Simulation summary

crystal & case & method & remark & log₁₀ of uptake rate on TiN(100) over SiO$_{2}$ (lower limit, 150 °C) & upper-bound log10 uptake-rate ratio TiN(100)/SiO$_{2}$ at 150 °C \\
\hline
adsorbate-free TiN(100) paired with non-crystalline SiO$_{2}$ bearing 4.1 OH per square nanometre & initial uptake of tricarbonyl(trimethylenemethane)ruthenium after the inhibitor acetic acid (100 Pa; a full layer wherever it stays), precursor pressure of 10 Pa & transition-state theory on rev-vdW-DF2//r2SCAN+rVV10 (no better than guessing on published processes) & this method missed its lab check on sticking probabilities; first steps on ideal surfaces, not a film's selectivity; one patch of a glass that a learned potential made; the limits are for a further step that takes 1 s or no time; the reference surface relaxed to a lower form; the slab has a lower form; this approach missed its lab check on selectivity; uptake on SiO2 may be too high; uptake on TiN(100) may be too low & -24.2 & -22.9 \\